Task: estimate the LAK with a full core hole on r2SCAN geometries result for an O atom (neighbours Ga at 1.80 Å (which has 4 O), Zn at 1.91 Å (4 O), In at 2.18 Å (5 O)) in am-InGaZnO4 (defect-free quenched configuration #1, spectral broadening 1 eV, measured ZnO peak used as the energy calibration standard) (remark: not checked against measurements; a learned potential made the glass).
Answer: X-ray absorption cross-section σ at O K-edge peak 1 of 4 0.99 Mb, O K-edge absorption cross section at the 2nd of 4 peaks 0.80 Mb, O K-edge absorption cross section at the 3rd of 4 peaks 0.63 Mb and O K-edge absorption cross section at the 4th of 4 peaks 0.39 Mb